DFT (r2SCAN) gives FeGeN2 (#194) a shear sound speed (polycrystalline) of 4.173 km s⁻¹ and a θD from elastic constants of 634.2 K. PET-OMAD-S (machine-learned potential) predicts that Nb6IrPt (#200) has a shear sound speed (polycrystalline) of 2.645 km s⁻¹ and a θD from elastic constants of 344.3 K. DFT-PBEsol predicts that GeSi4C5 (I-4) has a shear sound speed (polycrystalline) of 6.839 km s⁻¹ and a θD from elastic constants of 1019 K. DFT-PBEsol gives Cu2SiSTeSe (#4) a shear sound speed (polycrystalline) of 2.416 km s⁻¹ and a θD from elastic constants of 293.7 K. MACE-MPA-0 (machine-learned potential) predicts that HfZrPt2Ga4 (Amm2) has a shear sound speed (polycrystalline) of 2.205 km s⁻¹ and a θD from elastic constants of 286.8 K. PET-OMat-S (machine-learned potential) gives V3Zn6Al2Ga (#12) a shear sound speed (polycrystalline) of 3.293 km s⁻¹ and a θD from elastic constants of 449.6 K. DFT-PBEsol gives BeCu2GeSe3S (#8) a shear sound speed (polycrystalline) of 2.571 km s⁻¹ and a θD from elastic constants of 320.0 K. MACE-MPA-0 (machine-learned potential) gives Mg2Y2Cu2As3P (#8) a shear sound speed (polycrystalline) of 2.677 km s⁻¹ and a θD from elastic constants of 323.9 K. DFT-PBEsol gives Ba2MgCaSe4 (#10) a shear sound speed (polycrystalline) of 2.276 km s⁻¹ and a θD from elastic constants of 246.9 K. DFT-PBEsol gives Ti2SiO6 (C2) a shear sound speed (polycrystalline) of 2.707 km s⁻¹ and a θD from elastic constants of 340.6 K. DFT (r2SCAN) predicts that Sc2PS (#123) has a shear sound speed (polycrystalline) of 4.627 km s⁻¹ and a θD from elastic constants of 578.1 K. Stillinger-Weber (force field) gives Cd3ZnHgSe4Te (#8) a shear sound speed (polycrystalline) of 2.075 km s⁻¹ and a θD from elastic constants of 227.1 K.